MgZnSSe (R3m) by MACE-MPA-0 (machine-learned potential) -> formation energy -1.03 eV/atom
monoclinic YScO3 (yttrium orthoscandate) (P21/m, monoclinic), (010) facet, 3.7 Å film by DFT (r2SCAN) -> ionization energy 5.49 eV
CsI3 (Pnma), (001) surface, 15.7 Å film by PBEsol+D3(BJ) -> ionization energy 6.08 eV
hexagonal RbC8 (rubidium graphite) (P6/mmm, hexagonal) by MS2 (remark: doubtful) -> density of states within about 0.4 eV of the Fermi level 0.205 states/eV per atom
hexagonal GeTe (germanium monotelluride) (P63/mmc, hexagonal) by DFT (PBEsol) -> calculated band gap 0.00 eV; vs measured: GeTe (amorphous): optical gap 0.5 eV (300 K, photon energy where absorption coefficient is 100 cm-1, optical absorption)
tetragonal SrCaPbTiO6 (I-4, tetragonal) by MACE-MPA-0 (machine-learned potential) -> volume 13.3 Å³/atom
rhombohedral PbMgSSe(11-20) (R3m, rhombohedral), 6.0 Å film by HSE06@PBE -> calculated smallest direct gap 1.502 eV
InBP2 (R3m), (11-20) surface, 5.4 Å film by DFT-LDA (remark: doubtful: it includes the strain energy of another functional's geometry) -> surface energy 0.31 J/m2
trigonal GaAl5N6(10-10) (P31m, trigonal), 14.1 Å film by HSE06@PBE -> calculated smallest direct gap 4.162 eV
cubic MgZnAl4O8 (F-43m, cubic) by rigid-ion Morse (force field) -> bulk modulus 219 GPa
VO2 (vanadium(IV) oxide), film with its surfaces parallel to the (100) planes, about 9 Å thick, with Se for the outermost O by AM05 -> density of states within about 0.2 eV of the Fermi level 0.465 states/eV per atom, spin polarisation near the Fermi level 73.60 %, largest spin moment on one atom 1.412 μB
tetragonal AgAuSn(100) (I4mm, tetragonal), 9.2 Å film by DFT (PBEsol) -> work function 4.31 eV
monoclinic Mg2ZnO3 (Cc, monoclinic), neutral oxygen monovacancy (site 3 of 3), 36-atom cell, from the pure elements by MACE-MPA-0 (machine-learned potential) -> formation energy 5.34 eV
trigonal La2O2Se (lanthanum oxyselenide) (P-3m1, trigonal), sulfur incorporated on the selenium sublattice, 1 in 6 by DFT (PBE) -> substitution energy -0.25 eV
Co4Pt3Pd (Cmmm) by DFT (PBEsol) -> density of states within about 0.4 eV of the Fermi level 1.198 states/eV per atom, spin polarisation near the Fermi level -58.70 %, largest spin moment on one atom 1.831 μB
δ′-dititanium nitride(001), 6.7 Å film by DFT-LDA -> surface energy 2.35 J/m2
D019 Fe3Ga (P63/mmc), Al substituting for Ga, 1 in 6 by MACE-MPA-0 (machine-learned potential) -> substitution energy -0.29 eV
rhombohedral Bi2Te3 (bismuth(III) telluride) (R-3m, rhombohedral), nanosheet, 3 layers by PBE+D3(BJ) -> ionization energy 4.89 eV; vs measured: Bi2Te3 (R-3m): ionisation energy 5.3 eV (photoemission threshold)
L12 Fe3Ni (Pm-3m), (111) surface, 10.0 Å film by DFT (PBEsol) -> density of states within about 0.2 eV of the Fermi level 1.286 states/eV per atom, spin polarisation near the Fermi level -17.89 %, largest spin moment on one atom 2.594 μB
Al2GaAs3 (Cc) by PET-OMat-S+D3(BJ) (machine-learned potential) -> volume 22.8 Å³/atom
antifluorite Na2Se (Fm-3m), Sr substituting for Na, 1 in 32 by WC (remark: doubtful: a missing or small moment may come from starting with too little spin, or none) -> net spin moment of the cell 0.000 μB, largest spin moment on one atom 0.000 μB
orthorhombic GeSiO4 (C2221, orthorhombic) by vdW-DF-cx (remark: doubtful: it includes the strain energy of another functional's geometry) -> formation energy -2.23 eV/atom
4H-carborundum, neutral native carbon interstitial, 32-atom cell by optB86b-vdW (remark: doubtful: the moment doesn't fit the electron count, so bands are partly filled on this k-mesh) -> calculated widest gap near the Fermi level 0.824 eV, calculated gap between filled and empty levels 0.000 eV; vs measured: undoped SiC (4H, P63mc): band gap 3.23 eV (approximate)
orthorhombic Fe4Co6MnPdNi4 (Fmmm, orthorhombic) by DFT (PBEsol) -> density 9.158 g/cm³, mean distance to the nearest neighbour 2.448 Å, lattice constant a 6.956 Å, lattice constant b 7.085 Å, lattice constant c 14.32 Å, mean distance from Mn to its 12 nearest neighbours 2.528 Å